First-principles data

At the transition-state theory on ωB97M(2)//PBE0-D3(BJ) level, the gas-phase reaction Hf(OiPr)4 → HfH(OiPr)3 + Me2CO (remark: not checked against measurements; the saddle lies below the separated products) shows a log10[k∞(200 °C)/s⁻¹] of -7.8, a log10[k∞(300 °C)/s⁻¹] of -4.2 and a log10[k∞(400 °C)/s⁻¹] of -1.7.

At the TASK on r²SCAN+rVV10 geometries level, tantalum-doped 2H-WS2 (P63/mmc) at a doping level of 5.7×10²⁰ atoms/cm³ (3.12% W-site substitution) (bulk layered host at its undoped r2SCAN+rVV10 lattice constants, regularly spaced neutral dopants, without spin-orbit effects) (remark: the same calculation in HSE06 missed its lab check) shows a m_opt,c of the pristine host under rigid-band hole doping to the same carrier concentration of 0.914 m₀ and an optical mass m*_opt normal to c (undoped host, rigid bands, same hole concentration) of 0.675 m₀.

At the RPBE ΔSCF on r²SCAN+rVV10 geometries level, a C atom (in C9H15Pt; bonded to 3 H and Pt; C-Pt 2.05 Å) of the adsorbed product of the step Pt(MeCp)Me3 → C9H15Pt* + H* (Pt(MeCp)Me3 dissociates at a C-H bond of the ring's methyl) on bare Ir(111) (coverage 0.98 per nm²) (remark: its lab check passed, but had no case like this; the product may have lower forms; a charge-transfer final state, so the main line may lie higher) shows a C 1s core-level binding energy (CLBE, Fermi-level reference, aligned to one measured peak) of 284.11 eV.

At the r²SCAN ΔSCF on r²SCAN+rVV10 geometries level, a C atom (in C4H10Al; bonded to 3 H and C; one of 2 alike) of reacted AlEt3 (split into C4H10Al (on O) and C2H5 (on Si)) on amorphous SiO2 surface with Si-CH3 species at an areal density of 4.1 nm⁻² (adsorption density 0.69 nm⁻²) (remark: not checked against measurements; one small patch, and a learned potential made the glass; other products may be lower) shows a ΔBE(C 1s) vs. C bonded to 3 H and C in AlEt3(g) of -0.16 eV, an initial-state part of the C 1s shift (relative to C bonded to 3 H and C in gaseous AlEt3) of 0.37 eV and a final-state (screening) part of the C 1s shift (relative to C bonded to 3 H and C in gaseous AlEt3) of -0.53 eV.